Calculated properties

crystal, symmetry, case, functional, remark, result
AlN, -, "pair made of zirconium at the aluminum position and yttrium at the aluminum position, charge 0, spin 1/2, about Cs symmetry, nucleus: Y with 5 N at 2.16 to 2.93 Å, part of the defect, 3.15 Å from the atom with the most spin", DD-PBE0 on HSE06 geometries, -, spin-up minus spin-down electron count in the atom's Voronoi cell 0.097 electrons
Si, -, "pair made of a substitutional tellurium dopant and a substitutional gold dopant, charge +1, spin 1, about C3v symmetry, nucleus: Si with 3 Si at 2.32 to 2.34 Å and 1 Au at 2.40 Å, 2.4 Å from the atom with the most spin, mean of 3 alike", r2SCAN on HSE06 geometries, the ground state is unsure, spin-up minus spin-down electron count in the atom's Voronoi cell 0.243 electrons
monoclinic HfO₂, P2₁/c, "pair made of calcium at the hafnium position and carbon at the oxygen position, charge -1, spin 1/2, on the O site with 3 Hf at a mean 2.08 Å, about C1 symmetry, nucleus: Hf with 7 O at 2.04 to 2.23 Å, 3.11 Å from the atom with the most spin", r2SCAN on HSE06 geometries, -, spin-up minus spin-down electron count in the atom's Voronoi cell 0.011 electrons
corundum (Al₂O₃), -, "pair made of gallium at the aluminum position and chlorine at the oxygen position, charge 0, spin 1/2, about C1 symmetry, nucleus: Cl with 3 Al at 2.13 to 2.23 Å and 1 Ga at 2.43 Å, part of the defect, 2.43 Å from the atom with the most spin", r2SCAN on HSE06 geometries, this charge is never the stable one, spin-up minus spin-down electron count in the atom's Voronoi cell 0.046 electrons
4H-SiC, P6₃mc, "mercury at the silicon position, 4H polytype, charge -1, spin 1/2, on the hexagonal site of Si, about C1 symmetry, nucleus: Hg with 4 C at 2.15 to 2.22 Å, part of the defect, 2.22 Å from the atom with the most spin", HSE, -, spin-up minus spin-down electron count in the atom's Voronoi cell 0.108 electrons; N_s↑ − N_s↓ in the atom's PAW sphere -0.010 electrons; p-projected spin magnetization within the atom's PAW sphere 0.067 electrons; integrated d spin density inside the atomic PAW sphere 0.051 electrons
bixbyite Y₂O₃, -, "pair made of an yttrium vacancy defect and an oxygen vacancy defect, charge 0, spin 1/2, on the Y site with 6 O at a mean 2.28 Å, about C1 symmetry, nucleus: Y with 6 O at 2.12 to 2.39 Å, 2.39 Å from the atom with the most spin", HSE, this charge is never the stable one, spin-up minus spin-down electron count in the atom's Voronoi cell -0.006 electrons; N_s↑ − N_s↓ in the atom's PAW sphere -0.001 electrons; p-projected spin magnetization within the atom's PAW sphere -0.004 electrons; integrated d spin density inside the atomic PAW sphere -0.007 electrons
hexagonal La₂O₃, -, "pair made of yttrium at the lanthanum position and yttrium at the lanthanum position, charge -1, spin 1/2, about C1 symmetry, nucleus: Y with 7 O at 2.23 to 2.78 Å, part of the defect, 7.2 Å from the atom with the most spin", HSE, the defect's images may have set the spin's place, spin-up minus spin-down electron count in the atom's Voronoi cell 0.001 electrons; integrated d spin density inside the atomic PAW sphere 0.001 electrons
cubic C, Fd3̄m, "substitutional silver dopant, charge +2, spin 1/2, about C3v symmetry, nucleus: Ag with 12 C at 1.89 to 2.56 Å, part of the defect, 1.89 Å from the atom with the most spin", HSE, -, spin-up minus spin-down electron count in the atom's Voronoi cell 0.134 electrons; N_s↑ − N_s↓ in the atom's PAW sphere -0.001 electrons; p-projected spin magnetization within the atom's PAW sphere 0.056 electrons; integrated d spin density inside the atomic PAW sphere 0.052 electrons; f-orbital spin population in the atom's PAW sphere 0.002 electrons
HfZrO₄, Pc, "pair made of tantalum at the hafnium position and lanthanum at the zirconium position, polar orthorhombic phase, Hf and Zr in alternate (001) planes, charge -1, spin 1/2, about C1 symmetry, nucleus: Ta with 7 O at 1.93 to 2.30 Å, part of the defect and with the most spin", HSE, -, spin-up minus spin-down electron count in the atom's Voronoi cell 0.689 electrons; N_s↑ − N_s↓ in the atom's PAW sphere 0.083 electrons; p-projected spin magnetization within the atom's PAW sphere 0.001 electrons; integrated d spin density inside the atomic PAW sphere 0.684 electrons; f-orbital spin population in the atom's PAW sphere 0.001 electrons
zinc-blende InP, F-43m, "Ge on P's site, charge 0, spin 1/2, about C1 symmetry, nucleus: P with 4 In at 2.56 to 2.58 Å, 4.19 Å from the atom with the most spin", HSE, sensitive to the k-mesh, spin-up minus spin-down electron count in the atom's Voronoi cell 0.073 electrons; N_s↑ − N_s↓ in the atom's PAW sphere 0.002 electrons; p-projected spin magnetization within the atom's PAW sphere 0.042 electrons; integrated d spin density inside the atomic PAW sphere 0.001 electrons
Ge, -, "pair made of hydrogen at an interstitial site and a substitutional silicon dopant, at the measured lattice, charge 0, spin 1/2, about C3v symmetry, nucleus: Si with 1 H at 1.59 Å and 3 Ge at 2.37 to 2.38 Å, part of the defect, 3.32 Å from the atom with the most spin", PBEsol on HSE06 geometries, this charge is never the stable one; probably depends on the cell's size, spin-up minus spin-down electron count in the atom's Voronoi cell 0.051 electrons
tetragonal SrTiO₃, I4/mcm, "ruthenium at the titanium position, charge +2, spin 1, about C1 symmetry, nucleus: O with 1 Ru at 1.87 Å, 1 Ti at 2.12 Å and 3 Sr at 2.71 to 2.81 Å, 1.87 Å from the atom with the most spin", r2SCAN on HSE06 geometries, some of the distortion may be the host's own, spin-up minus spin-down electron count in the atom's Voronoi cell 0.087 electrons
GaN, -, "pair made of fluorine at an interstitial site and arsenic at the nitrogen position, charge 0, spin 1/2, about Cs symmetry, nucleus: F with 3 Ga at 2.04 to 2.15 Å and 1 As at 2.15 Å, part of the defect, 2.15 Å from the atom with the most spin", HSE, this charge is never the stable one, spin-up minus spin-down electron count in the atom's Voronoi cell 0.124 electrons; N_s↑ − N_s↓ in the atom's PAW sphere 0.006 electrons; p-projected spin magnetization within the atom's PAW sphere 0.108 electrons
rutile SnO₂, -, "pair made of tantalum at the tin position and aluminum at the tin position, charge +1, spin 1/2, about Cs symmetry, nucleus: Sn with 6 O at 2.03 to 2.25 Å, 2.25 Å from the atom with the most spin", HSE, -, spin-up minus spin-down electron count in the atom's Voronoi cell -0.006 electrons; N_s↑ − N_s↓ in the atom's PAW sphere -0.002 electrons; p-projected spin magnetization within the atom's PAW sphere -0.005 electrons; integrated d spin density inside the atomic PAW sphere -0.003 electrons
zinc-blende SiGe, -, "manganese at an interstitial site, an ordered alloy, charge 0, spin 3/2, about C3v symmetry, nucleus: Si with 4 Ge at 2.38 to 2.40 Å, 4.64 Å from the atom with the most spin, mean of 3 alike", HSE, the ground state is unsure, spin-up minus spin-down electron count in the atom's Voronoi cell -0.004 electrons; N_s↑ − N_s↓ in the atom's PAW sphere 0.001 electrons; p-projected spin magnetization within the atom's PAW sphere 0.003 electrons; integrated d spin density inside the atomic PAW sphere -0.001 electrons
tetragonal ZrSiO₄, I4₁/amd, "pair made of lanthanum at the zirconium position and lanthanum at the zirconium position, charge +2, spin 2, about C2 symmetry, nucleus: Si with 4 O at 1.60 to 1.65 Å, 1.65 Å from the atom with the most spin, mean of 2 alike", PBEsol on HSE06 geometries, the defect's images may have set the spin's place, spin-up minus spin-down electron count in the atom's Voronoi cell -0.006 electrons
tetragonal HfSiO₄, I4₁/amd, "pair made of yttrium at the hafnium position and silicon on the hafnium site, charge -2, spin 1/2, about C1 symmetry, nucleus: Hf with 8 O at 2.03 to 2.31 Å, 3.45 Å from the atom with the most spin", r2SCAN on HSE06 geometries, -, spin-up minus spin-down electron count in the atom's Voronoi cell 0.001 electrons
GaP, -, "mercury at the gallium position, charge 0, spin 1/2, about Cs symmetry, nucleus: P with 4 Ga at 2.36 Å, 7.84 Å from the atom with the most spin, mean of 2 alike", HSE, probably depends on the cell's size; sensitive to the k-mesh, spin-up minus spin-down electron count in the atom's Voronoi cell 0.022 electrons; N_s↑ − N_s↓ in the atom's PAW sphere 0.001 electrons; p-projected spin magnetization within the atom's PAW sphere 0.014 electrons
zinc-blende GaAs, F-43m, "O on As's site next to Si on Ga's site, charge -1, spin 1/2, about Cs symmetry, nucleus: Si with 1 O at 1.60 Å and 3 As at 2.37 to 2.50 Å, part of the defect, 3.8 Å from the atom with the most spin", r2SCAN on HSE06 geometries, this charge is never the stable one, spin-up minus spin-down electron count in the atom's Voronoi cell 0.002 electrons
monoclinic Ga₂O₃, -, "pair made of magnesium at the gallium position and iron at the gallium position, charge -1, spin 5/2, on the Ga site with 6 O at a mean 2.00 Å and the Ga site with 6 O at a mean 2.00 Å, about C1 symmetry, nucleus: Fe with 6 O at 1.89 to 2.17 Å, part of the defect and with the most spin", HSE, -, spin-up minus spin-down electron count in the atom's Voronoi cell 4.297 electrons; N_s↑ − N_s↓ in the atom's PAW sphere 0.012 electrons; p-projected spin magnetization within the atom's PAW sphere 0.023 electrons; integrated d spin density inside the atomic PAW sphere 4.224 electrons
monoclinic ZrO₂, P2₁/c, "pair made of silicon at the zirconium position and chlorine at the oxygen position, charge 0, spin 1/2, on the O site with 3 Zr at a mean 2.09 Å, about C1 symmetry, nucleus: Zr with 7 O at 2.05 to 2.31 Å, 3.3 Å from the atom with the most spin", PBEsol on HSE06 geometries, this charge is never the stable one, spin-up minus spin-down electron count in the atom's Voronoi cell 0.049 electrons
alpha-quartz SiO₂, -, "pair made of zirconium at the silicon position and sulfur at the oxygen position, charge +3, spin 1/2, about C1 symmetry, nucleus: S with 1 O at 1.58 Å and 1 Si at 2.34 Å, part of the defect and with the most spin", DD-PBE0 on HSE06 geometries, -, spin-up minus spin-down electron count in the atom's Voronoi cell 0.749 electrons
rutile TiO₂, P4₂/mnm, "oxygen vacancy defect, charge 0, spin 1, about C1 symmetry, nucleus: Ti with 6 O at 1.98 to 2.05 Å, 7.52 Å from the atom with the most spin", DD-PBE0 on HSE06 geometries, -, spin-up minus spin-down electron count in the atom's Voronoi cell 0.582 electrons